According to r²SCAN, Hg1 O7 S2 (space group P2₁/c, no. 14) has a cell volume per atom of 14.1 A^3/atom.